Task: estimate the LDA result for a perovskite superlattice with SrTiO3 and CaZrO3 layered parallel to the (001) plane (1 and 1 cation planes in turn, stress-free, space group Pc, pseudocubic axes a ≤ b, single domain at 0 K and fixed strain) (remark: the same calculation in r2SCAN+rVV10 missed its lab check; the cell is polar, so this may be a frozen ferroelectric's response; omits the quantum motion that keeps real SrTiO3 non-polar).
Answer: mean static permittivity 60.4, static permittivity normal to the layers 76.1, static permittivity along a 52.5, static permittivity along b 52.5 and static permittivity along c 76.2

Task: estimate the PBEsol result for Ca and Zr co-doped wurtzite Al0.75Sc0.25N (4.17% and 4.17% of cation sites, respectively) (zero pressure, one Al32Sc12Zr2Ca2N48 SQS).
Answer: longitudinal sound speed along c at open circuit 8.50 km/s